Computed values

Task: estimate the PBEsol result for the (110) surface of Nb4Mn5Al in P4/mmm (6.4 Å film).
Answer: density of states N(E) averaged over approximately E_F ± 0.2 eV 0.979 states/eV per atom, near-E_F spin polarization -48.68 % and maximum local spin moment 2.218 μ_B

Task: estimate the PBEsol result for the (110) surface of TiNiCuAl in F-43m (10.4 Å film).
Answer: density of states N(E) averaged over approximately E_F ± 0.2 eV 0.669 states/eV per atom

Task: estimate the r2SCAN result for a (11-20)-oriented surface of Ga4ZnAs4S in R3m (4.0-Å-thick slab).
Answer: VBM depth below vacuum 5.5 eV

Q: What does vdW-DF3-opt2 give for the (110) surface of zircon-type ScVO4 in I41/amd (4.8 Å film)?
A: The electron affinity (EA) is 5.1 eV.

Q: What does LDA give for a (001) film of YCoAl2 (about 14 Å thick, with Ga for the outermost Al)?
A: The density of states N(E) averaged over approximately E_F ± 0.2 eV is 0.657 states/eV per atom.

Q: What does r²SCAN+D4 give for a free-standing 2D crystal of Bi2Te3 in R3m (3 layers thick) (remark: doubtful)?
A: The VBM depth below vacuum is 5.3 eV.
When Bi2Te3 (R-3m) is measured, the ionisation energy is 5.3 eV (photoemission threshold).

Q: What does r²SCAN+rVV10 give for a (100)-oriented surface of V3SrO8 in C2/m (8.6-Å-thick slab)?
A: The maximum local spin moment is 0.597 μ_B.

Task: estimate the r2SCAN result for a neutral native Sc interstitial (Sc_i) in ScMg2SbO6 in R3 (40-atom cell, chemical potentials of the pure elements).
Answer: energy of formation 1.1 eV

Q: What does HSE06 give for a Pb substitutional on Ta (Pb_Ta) in Ta2TiHfGe2 in I4mm (1 of 10 replaced)?
A: The energy of substitution is 3.0 eV.

Q: What does HSE06 give for ZrIn2F6 in C2/m?
A: The calculated direct band gap is 4.327 eV.

Q: What does PBEsol give for the (100) surface of CsTiSeS2 in P-1 (16.1 Å film)?
A: The electron affinity (EA) is 4.2 eV.

Task: estimate the r2SCAN result for the (100) surface of YCo2Si2 in I4/mmm (5.7 Å film).
Answer: work function 4.2 eV